Calculated properties

Formula; Symmetry; Theory; Result
PtTe; P4₂/mmc; r2SCAN+rVV10; "interband transition threshold 0.85 eV; solar absorptance of an opaque sample 57 %; fraction of daylight transmitted by a 10-nm-thick film 20 %; hyperbolic window width 0.00 eV; mean interband ε″ (800–2500 nm) 3.0"
Sr₂InTeS₅; Cmc2₁; r2SCAN+rVV10; "3p orbital population per S atom (occupied states) 4.9; S 3p-band center vs. E_F (occupied states) -3.26 eV"
K₃Y(PO₄)₂; P3̄m1; r2SCAN; "hole effective mass in the ab plane 8.7 m_0; effective mass of holes in the c direction 5.4 m_0"
BaPdInGe₂; I4mm; r2SCAN; "L* value 79; a* value 2; CIELAB b* 9; C* 10"
Zn₂FeV₃O₁₁; P1̄; r2SCAN+U; "energy above the convex hull 4 meV atom⁻¹; density 4.14 g/cm^3"
Fe₂IrPd₂Pt₂; C2/m; r2SCAN; V/N 14 Å³/atom
HfZnAl; P63/mmc; r2SCAN; "C_abs/V of a small sphere in water (400–700 nm) 12 μm²/μm³; C_abs/V of a small sphere in water (700–1350 nm) 5.5 μm²/μm³"
Mg₇Ag₂Ga; P3m1; r2SCAN; "ε_2^inter(0.5 eV) 112; ε_2^inter(0.75 eV) 47; ε_2^inter(1 eV) 24; ε_2^inter(1.25 eV) 17; ε_2^inter(1.5 eV) 14; ε_2^inter(2 eV) 28"
KTaSiS₅; P1̄; r2SCAN; "hole band mass in a direction inclined at 4° to [100] 0.65 m_0; m_h* (15° from c*) 1.7 m_0; effective mass of holes at 22° to the b-axis 3.3 m_0"
Y2Pt2Al; C2/c; r2SCAN; "elastic modulus c11 195 GPa; elastic modulus c12 88.2 GPa; elastic modulus c13 83.9 GPa; elastic modulus c22 161 GPa; elastic modulus c23 93.7 GPa; elastic modulus c33 155 GPa"
VCrIr₂; P4/mmm; r2SCAN; "average QTAIM atomic volume of V 9.0 Å^3; average QTAIM atomic volume of Cr 9.5 Å^3; average QTAIM atomic volume of Ir 18.0 Å^3"
Li₃CuTe₂; Ibam; r2SCAN; "electron DOS effective mass 2.8 m_0; effective density of states in the conduction band at 300 K 1.1e+20 cm^-3; energy separation to the next conduction band 0.01 eV; effective mass of a hole (m*_h) 0.78 m_0; hole density-of-states effective mass 1.2 m_0; effective valence band density of states (300 K) 3.2e+19 cm^-3"